compound  space group  theory  volume [Å³ per atom]
CdZr3N4 (cadmium zirconium nitride)  I4/mmm  r²SCAN  12.4